First-principles data

Task: estimate the r²SCAN result for Sr3MgGa (Cmcm, #63).
Answer: electrons per atom (filled shells, Ga 4s) 1.7, band centre from the Fermi level (filled shells, Ga 4s) -5.50 eV, electrons per atom (filled shells, Ga 4p) 3.5 and band centre from the Fermi level (filled shells, Ga 4p) -0.92 eV

Task: estimate the r2SCAN+rVV10 result for InHf4S8 (R-3m, #166).
Answer: electrons per atom (filled shells, In 5s) 1.8, band centre from the Fermi level (filled shells, In 5s) -3.70 eV, electrons per atom (filled shells, In 5p) 0.9, electrons per atom (filled shells, Hf 5d) 2.7, electrons per atom (filled shells, S 3p) 4.6 and band centre from the Fermi level (filled shells, S 3p) -4.20 eV

Q: What does r²SCAN give for ErAsTe (Pnma, #62)?
A: The electrons per atom (filled shells, Er 5d) is 2.1, the electrons per atom (filled shells, As 4s) is 1.7, the band centre from the valence band top (filled shells, As 4s) is -10.79 eV, the electrons per atom (filled shells, As 4p) is 3.4, the band centre from the valence band top (filled shells, As 4p) is -3.17 eV and the electrons per atom (filled shells, Te 5s) is 1.7.

Q: What does r²SCAN give for MoPt12Ga3 (P4/mmm, #123)?
A: The electrons per atom (filled shells, Ga 4p) is 2.1 and the band centre from the Fermi level (filled shells, Ga 4p) is -5.04 eV.

Q: What does r²SCAN give for Ti4Ga5Al (P4/m, #83)?
A: The electrons per atom (filled shells, Al 3p) is 2.3 and the band centre from the Fermi level (filled shells, Al 3p) is -3.39 eV.

Task: estimate the r²SCAN result for LaPd2SiP (I4mm, #107).
Answer: electrons per atom (filled shells, La 5d) 2.2, band centre from the Fermi level (filled shells, La 5d) -2.99 eV, electrons per atom (filled shells, La 4f) 0.2, band centre from the Fermi level (filled shells, La 4f) -2.34 eV, electrons per atom (filled shells, Pd 4d) 9.3 and band centre from the Fermi level (filled shells, Pd 4d) -3.58 eV

Task: estimate the r2SCAN+rVV10 result for SrYAuSe3 (Cmcm, #63).
Answer: electrons per atom (filled shells, Y 4d) 1.9, electrons per atom (filled shells, Au 5d) 9.6, band centre from the valence band top (filled shells, Au 5d) -4.03 eV, electrons per atom (filled shells, Se 4p) 4.9 and band centre from the valence band top (filled shells, Se 4p) -2.73 eV

Q: What does r²SCAN give for KSrYWO6 (F-43m, #216)?
A: The electrons per atom (filled shells, O 2p) is 5.0 and the band centre from the valence band top (filled shells, O 2p) is -2.04 eV.

Q: What does r²SCAN give for PtB (I4/mmm, #139)?
A: The electrons per atom (filled shells, Pt 5d) is 8.7, the band centre from the Fermi level (filled shells, Pt 5d) is -4.60 eV, the electrons per atom (filled shells, B 2p) is 2.5 and the band centre from the Fermi level (filled shells, B 2p) is -5.02 eV.

Q: What does r²SCAN give for Ca2Ni4GaAs3 (P-4m2, #115)?
A: The electrons per atom (filled shells, Ni 3d) is 8.9, the band centre from the Fermi level (filled shells, Ni 3d) is -2.03 eV, the electrons per atom (filled shells, Ga 4s) is 1.4, the band centre from the Fermi level (filled shells, Ga 4s) is -6.76 eV, the electrons per atom (filled shells, Ga 4p) is 2.5 and the electrons per atom (filled shells, As 4s) is 1.7.

Task: estimate the r2SCAN+rVV10 result for Th2IrI2 (C2/m, #12).
Answer: electrons per atom (filled shells, I 5p) 5.2 and band centre from the Fermi level (filled shells, I 5p) -3.81 eV

Task: estimate the r2SCAN+U result for Co2(OH)3Cl (C2/m, #12).
Answer: electrons per atom (filled shells, Co 3d) 7.2, band centre from the valence band top (filled shells, Co 3d) -2.84 eV, electrons per atom (filled shells, O 2p) 5.2, band centre from the valence band top (filled shells, O 2p) -4.32 eV, electrons per atom (filled shells, H 1s) 0.3 and band centre from the valence band top (filled shells, H 1s) -6.91 eV

Task: estimate the r²SCAN result for Sr3Cu2Ag4 (C2/m, #12).
Answer: electrons per atom (filled shells, Cu 3d) 9.9, band centre from the Fermi level (filled shells, Cu 3d) -2.61 eV, electrons per atom (filled shells, Ag 4d) 9.9 and band centre from the Fermi level (filled shells, Ag 4d) -5.11 eV

Q: What does r2SCAN+rVV10 give for C24H32N10NiO10 (P-1, #2)?
A: The electrons per atom (filled shells, Ni 3d) is 8.3, the band centre from the valence band top (filled shells, Ni 3d) is -1.47 eV, the electrons per atom (filled shells, C 2p) is 2.6, the band centre from the valence band top (filled shells, C 2p) is -5.63 eV, the electrons per atom (filled shells, O 2p) is 4.9 and the band centre from the valence band top (filled shells, O 2p) is -4.21 eV.

Task: estimate the r2SCAN+rVV10 result for Ba6RhAs2Cl3 (C2/m).
Answer: electrons per atom (filled shells, As 4p) 5.0, band centre from the valence band top (filled shells, As 4p) -0.40 eV, electrons per atom (filled shells, Cl 3p) 5.8 and band centre from the valence band top (filled shells, Cl 3p) -4.59 eV

Task: estimate the r²SCAN result for Y5Ge2B8 (P4/mbm, #127).
Answer: electrons per atom (filled shells, Y 4d) 2.0, band centre from the Fermi level (filled shells, Y 4d) -2.85 eV, electrons per atom (filled shells, Ge 4s) 1.3, band centre from the Fermi level (filled shells, Ge 4s) -8.61 eV, electrons per atom (filled shells, Ge 4p) 3.1 and band centre from the Fermi level (filled shells, Ge 4p) -2.38 eV